Calculated properties

Task: estimate the revPBE result for TiWNi4 (space group C2/m) (remark: doubtful: it includes the strain energy of another functional's geometry).
Answer: ΔH_f -0.21 eV/atom